First-principles data

The reaction N-H* + HfCl4 → N-HfCl3* + HCl at a full inhibitor layer of 1,2-ethanedithiol (bound by ethanedithiol + NH2* → C2H5S2* + NH3; 3.4 per nm²), less one molecule per cell, on non-crystalline Si3N4 with 4.3 surface NH2 and 4.3 surface NH per square nanometer (in-plane cell area 1.16 nm², pressure of the gas 10 Pa) was studied in transition-state theory on rev-vdW-DF2//r²SCAN+rVV10 (remark: not checked against measurements; a lower path may exist; an unconfirmed saddle; its edge-sharing tetrahedra may be unusually reactive; one patch of a glass that a learned potential made; other bonds change too; the reference layer relaxed to a lower form; the slab has a lower form; with estimated vibrations), where its log10 of the site-normalized net reaction rate in s⁻¹ at 150 °C, with competing channels neglected equals -7.2, its log10 of the site-normalized net reaction rate in s⁻¹ at 250 °C, with competing channels neglected equals -6.2 and its log10 of the site-normalized net reaction rate in s⁻¹ at 350 °C, with competing channels neglected equals -5.5.

The reaction [C2H3O2]* + Ru(chd)(CO)3 → [C2H3O2]Ru(chd)(CO)2* + CO (Ru(chd)(CO)3 = tricarbonyl(1,3-cyclohexadiene)ruthenium) at a full inhibitor layer of acetic acid (bound by AcOH → C2H3O2* + ½ H2; 7.6 per nm²) on clean Ru(0001) (in-plane cell area 1.57 nm², pressure of the gas 10 Pa) was studied in transition-state theory on optB88-vdW//r²SCAN+rVV10 (remark: not checked against measurements; an unconfirmed saddle; with estimated vibrations), where its log10 of the site-normalized net reaction rate in s⁻¹ at 150 °C, with competing channels neglected equals -24.0, its log10 of the site-normalized net reaction rate in s⁻¹ at 250 °C, with competing channels neglected equals -20.2 and its log10 of the site-normalized net reaction rate in s⁻¹ at 350 °C, with competing channels neglected equals -17.6.